{"compound": "c-BN", "system": "hafnium interstitial (Hf_i), ground-state configuration along the migration path", "method": "DFT (r2SCAN)", "remark": "not checked against measurements", "defect relaxation volume in charge state +4 at EF = E_VBM [Å^3]": 25.0, "relaxation volume for q = +4, EF at the CBM [Å^3]": 27.1}
{"compound": "a shorted capacitor of tetragonal (P4mm) PbZr0.5Ti0.5O3 (001) between Ni-ended NiAl(001) electrodes", "system": "17 cation planes thick, ending in PbO, ordered alloy, CsCl-type NiAl strained to fit the film, abrupt single-domain model", "method": "PBEsol with a finer k-mesh on r2SCAN+rVV10 geometries", "remark": "the same calculation in HSE06 missed its lab check", "electron barrier height for polarization directed away from the interface [eV]": 1.26, "φBn at the interface where P points from the film into the electrode [eV]": 0.58, "hole injection barrier at the electrode from which the polarization points away [eV]": 1.14, "depth of the valence-band maximum below the electrode Fermi level (P toward the interface) [eV]": 1.82}
{"compound": "clean (0001) face of α-Al2O3", "system": "recoil ejection of O from the surface, kick 50° from the outward normal at a random open azimuth to the O atom with 3 O-Al bonds to the surface, 0.14 Å below the highest atom, 1.37 nm² cell at 0 K, single trajectory after a 15.08 eV recoil", "method": "r2SCAN molecular dynamics", "restoring force F acting on the recoiling O atom at 6.21 fs [eV/Å]": 1.17, "restoring force F acting on the recoiling O atom at 12.51 fs [eV/Å]": 2.23, "restoring force F acting on the recoiling O atom at 19.26 fs [eV/Å]": 0.32, "restoring force F acting on the recoiling O atom at 26.87 fs [eV/Å]": 1.03, "restoring force F acting on the recoiling O atom at 35.14 fs [eV/Å]": 1.08, "restoring force F acting on the recoiling O atom at 42.84 fs [eV/Å]": 0.84}
{"compound": "amorphous Ga-Zn oxide (Ga:Zn = 1:5)", "system": "O atom (bonded to 4 Zn; 3.21 Å from the defect) at an O vacancy (charge 0; the missing O was bonded to 4 Zn; nearest metals Zn at 1.3 Å, Zn at 1.7 Å, Zn at 1.8 Å, Zn at 2.9 Å and Zn at 3.5 Å)", "method": "DFT (r2SCAN)", "remark": "not checked against measurements; a learned potential made the glass; with the core hole its sign may differ", "initial-state O 1s core-level binding energy shift relative to the O average in the defect-free film [eV]": -0.05, "change in the atom's initial-state O 1s binding energy on introducing the defect [eV]": -0.01}
{"compound": "reaction SiH3Cl* → SiH2Cl* + H* on Si-terminated CoSi2(111) precovered with 6.3 CH2CHCH2 per nm²", "system": "1.12 nm² of surface per periodic cell", "method": "harmonic transition-state theory on RPBE//rev-vdW-DF2", "remark": "the surface itself rearranges; the barrier may be too high, as the path starts above the reactants' lowest state; the layer rearranges into a higher form than its reference, and a lower one may exist; the search may have missed a lower arrangement of the layer; a lower path may have been missed; DFT didn't follow the whole path; the reactant is unbound in this method, so this means little", "log10(k1/s⁻¹), forward step, T = 200 °C": -18.2, "log10(k1/s⁻¹), forward step, T = 300 °C": -13.1, "log10(k1/s⁻¹), forward step, T = 400 °C": -9.6}
{"compound": "alpha-quartz SiO2", "system": "zirconium-phosphorus pair (Zr_Si–P_Si), charge 0, spin 1/2, about C1 symmetry, nucleus: O with 1 P at 1.58 Å and 1 Zr at 1.99 Å, 1.58 Å from the atom with the most spin", "method": "hybrid DFT (HSE06)", "remark": "this charge is never the stable one", "isotropic hyperfine interaction with the oxygen-17 nucleus [MHz]": -10.2, "uniaxial hyperfine constant b of the oxygen-17 nucleus (A∥ = a + 2b) [MHz]": -3.40, "oxygen-17 quadrupole coupling constant (QCC) [MHz]": -5.34, "asymmetry parameter η": 0.32, "net unpaired spin inside the atomic Voronoi polyhedron [electrons]": 0.019, "s-orbital spin population in the atom's PAW sphere [electrons]": 0.001}
{"compound": "SiF4 adsorbed on Pt(111)", "method": "r2SCAN+rVV10//rev-vdW-DF2", "remark": "the same calculation in rev-vdW-DF2 missed its lab check on binding energies", "free energy of adsorption with harmonic vibrational contributions at 200 °C and 10 Pa [eV]": 0.74, "free energy of adsorption with harmonic vibrational contributions at 300 °C and 10 Pa [eV]": 0.94, "free energy of adsorption with harmonic vibrational contributions at 400 °C and 10 Pa [eV]": 1.15}
{"compound": "amorphous InZnO_x (In/Zn = 5/1)", "system": "O atom (bonded to 4 In; 2.78 Å from the defect) at an O vacancy holding two H (charge +2; as one H on metal and a hydroxyl; the missing O was bonded to 3 In; nearest metals In at 2.0 Å, In at 2.1 Å, In at 2.3 Å, Zn at 3.4 Å and In at 3.6 Å)", "method": "HSE06 on r2SCAN geometries", "remark": "such values missed their lab check; a learned potential made the glass", "nuclear quadrupole coupling constant C_Q of ¹⁷O [MHz]": -2.64}